formula; space group; system; method; result
As₂Se₂S (20-1) surface; C2/m; -; r²SCAN+rVV10; surface energy σ 0.32 J/m2
KSCN; Pbcm; -; diffusion Monte Carlo on cohesion (with LDA's fixed nodes, against r²SCAN); DMC correction to the cohesive energy -0.03 eV atom⁻¹
rocksaline MgMoN₂; -; -; r2SCAN; net magnetic moment μ 0.00 μB per atom
FeCrO₃ (iron chromium oxide); R-3; -; r2SCAN; incompressibility 220 GPa
Sr-Ga compound Sr₅Ga₂; C2/c; -; r2SCAN; "ρ_calc 3.38 g/cc; energy relative to competing phases 13 meV atom⁻¹; E_coh per atom 2.38 eV atom⁻¹; N(E_F) 0.53 per eV per atom"
Zn2Sn2Sb3P; C2; -; r²SCAN+rVV10; formation energy per atom -0.11 eV atom⁻¹
Cu₂NiTeO₆; I2₁2₁2₁; -; r²SCAN+U+rVV10; "shear modulus 66 GPa; Young's modulus 176 GPa"
Fe-Be compound Fe₂Be; I4/mcm; (301) facet; r2SCAN; workfunction 4.12 eV